When a neutral selenium self-interstitial in LaAgSeTe [R-3m] (pure-element reservoirs, 32-atom supercell) is calculated with r2SCAN meta-GGA, the formation energy E$_{f}$ is 0.50 eV.
We ran r2SCAN meta-GGA on BaCaIrZn6 [P3m1] and found that its volume is 19.8 Å³ per atom.
We ran PET-OMat-S (machine-learned potential) on Sr$_{4}$CrMoO$_{8}$ [Cmmm] and found that its volume is 14.2 Å³ per atom.
We ran HSE06 hybrid DFT on WIrRh [P2$_{1}$/m] (remark: doubtful: it includes the strain energy of another functional's geometry) and found that its enthalpy of formation is -0.32 eV atom⁻¹.
We ran DFT (PBEsol) on neutral antisite nitrogen on the gallium sublattice in Sr$_{2}$RuGaN [P4/mmm] (30-atom host supercell) and found that its density of states N(E) averaged over approximately E$_{F}$ ± 0.4 eV is 0.520 states/eV per atom.
We ran DFT (PBEsol) on AuInSn [F-43m] and found that its density of states N(E) averaged over approximately E$_{F}$ ± 0.2 eV is 0.345 states/eV per atom, its mean Fermi speed is 10.67 10⁵ m/s, its Voigt–Reuss–Hill shear modulus is 16.93 GPa, its Young's modulus E in the Hill approximation is 47.23 GPa, its c$_{11}$ is 99.58 GPa and its c$_{12}$ is 62.77 GPa.
When BaAgZn$_{2}$ (11-20) [R-3m] (4.5 Å thick film) is calculated with r²SCAN+SOC, the workfunction is 2.88 eV.
When a neutral S vacancy (site 8 of 9) in a sheet of W2Mo3S9Se (30-atom cell) is calculated with DFT (PBEsol) (remark: doubtful), the ionization potential (IP) is 5.61 eV.